[r2SCAN] rhombohedral CsCuF₆ (R3̄, #148), +1.5% biaxial strain in the (10-10) plane, other dimensions held: calculated smallest direct gap = 1.347 eV
[PBEsol] MgCd3Te4 (I-42m): volume = 34.0 Å³/atom
[HSE06+D3(BJ)] triclinic C₁₂H₁₄Cl₂N₂O₈ (P1̄, #2) (remark: doubtful): hole mass (harmonic mean over directions) = 6.004 m_e
[PBEsol+DMFT] Zr2V2SSe7 (P3m1): largest lasting moment of a d shell in the paramagnet = 0.726 μB, largest instantaneous moment of a d shell = 1.911 μB, mass enhancement of the quasiparticles = 1.709
[MN12-SX] Bi2O2Te (I4/mmm), +1% uniaxial strain along [110]: calculated smallest direct gap = 1.655 eV
[r2SCAN+D3(BJ)] hexagonal MgSiN₂ (magnesium silicon nitride) (P6̄m2, #187): density of states within about 0.2 eV of the Fermi level = 0.541 states/eV per atom, mean Fermi velocity = 1.929 10⁵ m/s
[HSE06] orthorhombic RuNi₅ (Amm2, #38), +3.6% biaxial strain in the (010) plane, other dimensions held: calculated band gap = 0.00 eV
[PET-OMat-S (machine-learned potential)] hexagonal ZrW₂AlC₂ (P6₃/mmc, #194): shear modulus (Hill average) = 114.5 GPa, Young's modulus (Hill average) = 292.1 GPa, elastic constant C11 = 351.7 GPa, elastic constant C12 = 139.6 GPa, elastic constant C13 = 163.7 GPa, elastic constant C33 = 312.6 GPa
[r2SCAN+D3(BJ)] trigonal ZrV₃S₅Te₃ (P3m1, #156): density = 5.136 g/cm³, mean distance to the nearest neighbour = 2.506 Å, lattice constant a = 3.381 Å, lattice constant c = 25.71 Å, mean distance from the V site to its 6 nearest neighbours = 2.493 Å
[PBEsol] rhombohedral Ru₂AgCu₄ (R3m, #160), +2.25% biaxial strain in the (0001) plane: density of states within about 0.2 eV of the Fermi level = 0.882 states/eV per atom, energy relative to the unstrained cell = 15.23 meV/atom, mean in-plane stress, positive in tension = 8.076 GPa
[PBEsol] orthorhombic Hg₂SnSiAs₄ (Ama2, #40): volume = 26.5 Å³/atom
[HSE06] orthorhombic UAs₂ (uranium diarsenide) (Pnma, #62), +3.6% biaxial strain in the (100) plane: calculated band gap = 0.00 eV; vs experiment: unstrained UAs2 (P4/nmm): band gap = 0 eV (a metal, no gap)
[HISS] monoclinic Au₃Cu₇ (C2/m, #12), +1.2% uniaxial strain along [100]: calculated band gap = 0.00 eV
[HISS] MgZr2Pt9 (P4/mmm): calculated band gap = 0.00 eV
[r2SCAN] monoclinic In₂Ga₂ZnCuO₈ (Pm, #6), +1% uniaxial strain along [010]: lattice constant a = 5.781 Å, lattice constant b = 3.397 Å, lattice constant c = 8.544 Å, density = 6.347 g/cm³, mean distance to the nearest neighbour = 1.973 Å, shortest distance from O to its first shell of neighbours = 1.920 Å
[HSE06] rhombohedral BiFeO3 (R3c), +1.8% shear strain between [0001] and [11-20]: calculated band gap = 3.50 eV
[WC] rhombohedral Cs₃MoO₃H₃ (R3, #146), +2% uniaxial strain along [1-100] (remark: doubtful: the cell's symmetry or starting geometry may have kept it from a lower structure): mean electron effective mass = 1.03 m_e
[M08-SO] triclinic C₁₆H₁₁N₃ (P1̄, #2): calculated smallest direct gap = 4.889 eV
[r2SCAN] monoclinic Sc₅Ga₄ (C2/m, #12), on the lattice of Sc5Pb4: mean distance to the nearest neighbour = 2.885 Å, mean distance from the Ga site to its 12 nearest neighbours = 3.312 Å
[AM05] monoclinic LuGa₃C₃ (Cc, #9): mean electron effective mass = 0.56 m_e
[optB86b-vdW] Sc2FeGaC (P4/mmm): density of states within about 0.2 eV of the Fermi level = 0.635 states/eV per atom
[rev-vdW-DF2] V2AgTe4 (P3m1): density of states within about 0.2 eV of the Fermi level = 0.683 states/eV per atom, spin polarisation near the Fermi level = -32.51 %, largest spin moment on one atom = 0.493 μB
[SCAN] monoclinic NaLiMgZrSe₄ (P2/m, #10), -0.5% uniaxial strain along [100]: hole mass (harmonic mean over directions) = 0.486 m_e
[MACE-MPA-0 (machine-learned potential)] tetragonal Hf₄RuN₄ (I4/m, #87): volume = 12.5 Å³/atom
[SCAN+rVV10] rhombohedral Al₈PAs₅Sb₂ (R3m, #160) (remark: doubtful: it includes the strain energy of another functional's geometry): formation energy = -0.46 eV/atom
[rev-vdW-DF2] rock-salt zinc selenide: formation energy = -0.43 eV/atom; vs experiment: ZnSe (F-43m): formation enthalpy = -163 kJ/mol, or -0.8447 eV/atom (298 K)
[r2SCAN+D3(BJ)] tetragonal Rb₂CdTiO₄ (I4̄, #82): formation energy = -2.27 eV/atom
[LDA] tetragonal HfTiRhCu₃ (P4mm, #99), on the lattice of HfTiRhAu3: density of states within about 0.2 eV of the Fermi level = 0.720 states/eV per atom, spin polarisation near the Fermi level = 9.79 %, largest spin moment on one atom = 0.165 μB
[PBEsol+DMFT] tetragonal Ru₂Co₂Cu (I4mm, #107): largest lasting moment of a d shell in the paramagnet = 0.428 μB, largest instantaneous moment of a d shell = 1.566 μB, mass enhancement of the quasiparticles = 1.520
[PBEsol] rhombohedral In₂B₂Al₃P₇ (R3m, #160): formation energy = -0.13 eV/atom
[BEEF-vdW] InGa3Al4Se8 (P3m1): mean electron effective mass = 0.68 m_e
[BLYP] cubic Ba₂IrScO₆ (Fm3̄m, #225) (remark: doubtful: it includes the strain energy of another functional's geometry): formation energy = -2.57 eV/atom